First-principles data

- α-cristobalite SiO2(101) with 4.9 single silanols per nm², reaction Zn-O-H* + AlMe3 → Zn-O-AlMe2* + CH4 (next cycle's ligand exchange; following O-H* + ZnMe2 → O-ZnMe* + CH4 and then O-ZnMe* + H2O → O-Zn(OH)* + CH4; the grafted Zn is bonded to one O and one OH of the surface), 1.63 nm² cell: transition-state theory on rev-vdW-DF2//r2SCAN+rVV10 (remark: r2SCAN+rVV10 missed its lab check on barriers) log10 of the rate constant of crossing the barrier in s⁻¹ (from the adsorbed state, 100 °C) 0.5, log10 of the rate constant of crossing the barrier in s⁻¹ (from the adsorbed state, 200 °C) 3.3, log10 of the rate constant of crossing the barrier in s⁻¹ (from the adsorbed state, 300 °C) 5.1, log10 of the rate constant of crossing the barrier in s⁻¹ (from the adsorbed state, 400 °C) 6.4